Simulation summary

formula & symmetry & theory & remark & magnetic moment [μB per atom] \\
\hline
ordered Cs0.5K0.5H & P3m1 & r²SCAN+rVV10 & - & 0.00 \\
SO3I3Cl & P2_1 & HSE06+D3 & - & 0.00 \\
potassium technetium fluoride (KTcF5) & C2/c & r²SCAN+rVV10 & - & 0.00 \\
CsI2Br & Pmn2_1 & HSE & - & 0.00 \\
lithium zinc fluoride (Li4ZnF6) & C2/m & r²SCAN & - & 0.00 \\
barium thulium oxide (Ba3Tm4O9) & R3 & r²SCAN & 4f moments left out & 0.00 \\
copper vanadium oxide (CuV2O6) & I4_122 & r²SCAN & - & 0.11 \\
barium copper phosphide (BaCu3P3) & Pm-3n & r²SCAN & - & 0.00 \\
intermetallic Ca8Ni & P-3m1 & GGA-PBE & - & 0.00 \\
Al2LiBrCl6 & Cc & r²SCAN+rVV10 & - & 0.00 \\
TaLiOCl4 & C2/c & r²SCAN+rVV10 & - & 0.00 \\
intermetallic GdMgAl4 & F-43m & r²SCAN & - & 1.35 \\
Pb4O3I2 & C222 & GGA-PBE & - & 0.00 \\
MnSeO3 & Pnma & r²SCAN+U+rVV10 & - & 0.00 \\
mercury gold sulfide (HgAu2S2) & C2/c & r²SCAN+rVV10 & - & 0.00 \\
Rb2PtTe2 & Immm & HSEsol & - & 0.00 \\
Hg4AsSeBr & R3m & r²SCAN+rVV10 & - & 0.00 \\
Cu3BI6 & P1 & HSE06+D3 & - & 0.00 \\
LaHTe & P63/mmc & GGA-PBE & - & 0.00 \\
intermetallic Fe2Ni & P-3m1 & r²SCAN & - & 2.13 \\
D0a Pt3Nb & - & r²SCAN & - & 0.00 \\
NaScBr4 & P2/c & r²SCAN & - & 0.00 \\
copper silicide (Cu3Si) & Fm-3m & r²SCAN & - & 0.00 \\
Hf4As3Te2 & R3m & r²SCAN+rVV10 & - & 0.00 \\